Calculated properties

r2SCAN molecular dynamics gives one impact of a neutral 8 eV He atom on bare W(100) surface (incident along the normal, on a line that passes 1.16 Å from W at the top and 1.63 Å from W at the top, slab at 0 K, at the moment of the greatest force on the projectile) (remark: one trajectory, not a mean) a force experienced by the projectile of 17.6 eV/Å, a distance between the projectile and the nearest W atom of 1.35 angstrom, an instantaneous penetration depth of the projectile from the topmost host atom (negative above it) of -0.52 angstrom and a kinetic energy of the projectile of 0.75 eV.